Q: What does PBEsol give for Ag1 Sc1 Se2(100) surface (space group P212121, No. 19) (7.9-Å-thick slab)?
A: The EA is 4.1 eV.

Task: estimate the r²SCAN+SOC result for Nb2Pd4TlGa (space group Pmmm).
Answer: electronic density of states near the Fermi level (within about 0.4 eV) 0.643 states/eV per atom

Task: estimate the r2SCAN result for neutral antimony on the scandium site (Sb_Sc) in Sb1 Sc1 Sr1 (space group I4/mmm, No. 139) (supercell of 30 atoms).
Answer: electronic density of states near the Fermi level (within about 0.4 eV) 0.727 states/eV per atom

Q: What does rev-vdW-DF2 give for Ti2Te (space group I4/mmm)?
A: The electronic density of states near the Fermi level (within about 0.4 eV) is 0.922 states/eV per atom.